According to PBEsol, Zn4HgSeTe4 (I-4) has a volume of 28 Å³/atom.
At the SevenNet-0 (machine-learned potential) level, Na3TaS4 (I-42m) shows a volume of 29 Å³/atom.